DFT results

Compound; Space group; Method; Spin magnetisation [T]
CoFe2B2; #71; r²SCAN+SOC; 1.47